Within rev-vdW-DF2, the reaction SiH3CH3* → CH3* + SiH3* on Si-terminated PtSi(011) (axes b < a < c) precovered with 5.1 F per nm² (1.58 nm² cell) (remark: this method missed its lab check on clean surfaces' barriers; it may split as it lands) is found to have an activation energy from the adsorbed reactant of 2.10 eV.
a near-interface V_Ga at HfO₂/GaN(0001) (3.5 Å into GaN from interface 1, Ga-polarity (0001) face of GaN touching HfO₂, 4 bonds to N) was studied in HISS (remark: one site in one model; a broken-symmetry spin state; the same calculation in HSE06 missed its lab check), where its disproportionation energy U_eff for 2 D^q → D^(q+1) + D^(q−1), q = -1 equals 0.51 eV.